Calculations on cesium interstitial in hydrogenated SiCN glass, 39 at.% hydrogen (Fermi energy at midgap) with PBEsol on r2SCAN geometries (remark: not checked against measurements; the glass is a bond-switching model) yield a ground-state charge state of 1 e. With r2SCAN meta-GGA, we obtain for an extra Sr atom in hydrogenated amorphous silicon nitride (SiN:H) with 20% H (Fermi level at mid-gap) (remark: not checked against measurements; the glass is a bond-switching model; no lower charge was tried; the guest binds to a flaw of the glass in some cells) a ground-state charge state of 0.00 e. With DD-PBE0 on r2SCAN geometries, we obtain for an extra Ru atom in amorphous In2O3 (Fermi level at mid-gap) (remark: not checked against measurements; a learned potential made the glass; charge or spin leaves the guest in some cells; an electronic state is unsure) a ground-state charge state of 4 e. With HSE06 on r2SCAN geometries, we obtain for As_Si at the C-core 30° Shockley partial in the basal plane of hexagonal carborundum (space group P63mc) (4H polytype, Burgers vector 1/3⟨1-100⟩, line along ⟨11-20⟩, glide plane (0001), core structure: glide set, with its core atoms paired along the line, one defect per 12.3 Å of line) (remark: not checked against measurements) a stable q (core site, E_F − E_V = E_g/2) of 1 e, an equilibrium charge state q in the bulk for E_F = E_VBM + E_g/2 of 1 e and a charge transition level ε(+1/-1) at the dislocation core, relative to the bulk VBM of 1.89 eV. With DD-PBE0 on r2SCAN geometries, we obtain for interstitially incorporated Ru in amorphous Zr2Al2O7 (Fermi energy at midgap) (remark: not checked against measurements; a learned potential made the glass) a ground-state charge state of 2 e. Calculations on substitutional N on the Si site at the interstitial-type Frank partial dislocation in cubic elemental silicon (space group Fd-3m) (Burgers vector 1/3⟨111⟩, line along ⟨110⟩, fault plane (111), core structure: 5/7 ring, with every atom fourfold, one defect per 15.4 Å of line) with HSE06 on r2SCAN geometries (remark: not checked against measurements) yield a stable q (core site, E_F − E_V = E_g/2) of 0.00 e, an equilibrium charge state q in the bulk for E_F = E_VBM + E_g/2 of 0.00 e, a charge transition level ε(+1/0) at the dislocation core, relative to the bulk VBM of 0.26 eV, a Fermi level above the bulk VBM at which the defect in the bulk changes between charge states +1 and 0 of 0.45 eV and a Fermi level above the bulk VBM at which the defect in the bulk changes between charge states 0 and -1 of 0.94 eV. With HSE06 on r2SCAN geometries, we obtain for V_Al at an (a+c)-type threading dislocation in hexagonal aluminium nitride (space group P63mc) (Burgers vector b = 1/3⟨11-23⟩, ξ ∥ [0001], glide plane (1-100), most stable core structure found, defect spacing of 10.0 Å along the dislocation line) (remark: not checked against measurements) a stable q (core site, E_F − E_V = E_g/2) of -1 e, an equilibrium charge state q in the bulk for E_F = E_VBM + E_g/2 of -2 e, a charge transition level ε(+1/-1) at the dislocation core, relative to the bulk VBM of 1.96 eV, a charge transition level ε(-1/-3) at the dislocation core, relative to the bulk VBM of 3.65 eV, a Fermi level above the bulk VBM at which the defect in the bulk changes between charge states +1 and 0 of 1.02 eV and a Fermi level above the bulk VBM at which the defect in the bulk changes between charge states 0 and -1 of 2.05 eV. Calculations on Ga dissolved interstitially in amorphous silicon nitride SiN:H with 20% H (Fermi energy at midgap) with PBEsol on r2SCAN geometries (remark: not checked against measurements; the glass is a bond-switching model; the guest binds to a flaw of the glass in some cells) yield a ground-state charge state of 1 e. With r2SCAN+rVV10 on r2SCAN geometries, we obtain for an added sodium atom in amorphous SiOₓ at x = 1.75 (Fermi energy at midgap) (remark: not checked against measurements; the glass is a bond-switching model) a ground-state charge state of 1 e. With r2SCAN meta-GGA, we obtain for an extra magnesium atom in porous organosilicate glass (SiCOH) with a 2:3 methyl-to-Si ratio (Fermi energy at midgap) (remark: not checked against measurements; the glass is a bond-switching model) a ground-state charge state of 2 e. With r2SCAN meta-GGA, we obtain for an extra Zn atom in OSG (SiCOH) with a methyl group on every Si (Fermi energy at midgap) (remark: not checked against measurements; the glass is a bond-switching model; no lower charge was tried) a ground-state charge state of 0.00 e. Calculations on an extra Mg atom in amorphous GeO2 (Fermi level at mid-gap) with DD-PBE0 on r2SCAN geometries (remark: not checked against measurements; a learned potential made the glass) yield a ground-state charge state of 2 e. Calculations on molybdenum interstitial in hydrogenated SiCN glass, 39 at.% hydrogen (Fermi energy at midgap) with r2SCAN+rVV10 on r2SCAN geometries (remark: not checked against measurements; the glass is a bond-switching model; no lower charge was tried) yield a ground-state charge state of 0.00 e. Calculations on a single Zn impurity in carbon-doped silicon oxide (SiCOH) with 25% CH2 bridging (Fermi energy at midgap) with r2SCAN+rVV10 on r2SCAN geometries (remark: not checked against measurements; the glass is a bond-switching model; no lower charge was tried) yield a ground-state charge state of 0.00 e. With PBEsol on r2SCAN geometries, we obtain for interstitially incorporated Bi in amorphous Si3N4 (Fermi energy at midgap) (remark: not checked against measurements; a learned potential made the glass; the guest binds to a flaw of the glass in some cells) a ground-state charge state of 1 e. Calculations on Si-rich a-SiN:H (13% H) containing one added Ru atom (Fermi energy at midgap) with DD-PBE0 on r2SCAN geometries (remark: not checked against measurements; the glass is a bond-switching model) yield a ground-state charge state of 0.00 e.